GGA-PBEsol gives VFeCo2N (Pmmm) a ρ_calc of 7.772 g/cm3, a mean distance to the closest neighbouring atom of 1.993 angstrom, an average distance between Fe and its 2 nearest neighbours of 1.844 angstrom and an average distance between Co and its 2 nearest neighbours of 2.200 angstrom.
GGA-PBE gives TiZr2N3 (Immm) a ρ_calc of 6.628 g/cm3, a mean distance to the closest neighbouring atom of 2.219 angstrom, a unit-cell edge length a of 3.178 angstrom, a cell parameter along the b axis of 4.509 angstrom, a cell parameter along the c axis of 9.524 angstrom and an average distance between Zr and its 6 nearest neighbours of 2.264 angstrom.